{"compound": "Ag2AlGaS4", "space_group": "P3m1", "system": "1 + 1 superlattice", "method": "RPA@r2SCAN", "energy of formation [eV/atom]": -0.77}
{"compound": "Ti-Ta-Re-Mo compound TiTaRe2Mo2", "space_group": "#44", "system": "1:1 superlattice", "method": "r2SCAN", "energy of formation [eV/atom]": -0.09}
{"compound": "V2CoNiSi2", "space_group": "P-6m2", "system": "1 + 1 superlattice", "method": "r2SCAN", "density of states within about 0.4 eV of the Fermi level [states/eV per atom]": 0.913}
{"compound": "Nb-Ru-Co-Pt compound Nb4Ru2Co3Pt3", "space_group": "#166", "system": "2:2 superlattice", "method": "r2SCAN", "theoretical band gap [eV]": 0.00}
{"compound": "tantalum diselenide (TaSe2)", "space_group": "#166", "method": "HSE06+D3(BJ)", "theoretical band gap [eV]": 0.00, "experiment": "TaSe2 (2H, P63/mmc): band gap 0 eV (a metal, no gap)"}
{"compound": "SrCaRh2O2 (strontium calcium rhodium oxide)", "space_group": "#47", "system": "2:2 superlattice", "method": "r2SCAN", "density of states within about 0.4 eV of the Fermi level [states/eV per atom]": 0.627}
{"compound": "Sc2InAlN4 (scandium indium aluminum nitride)", "space_group": "#6", "method": "GAM", "volume [Å³/atom]": 14.0}
{"compound": "Rh-Cu compound RhCu4", "space_group": "#87", "method": "LDA+SOC", "theoretical band gap [eV]": 0.00}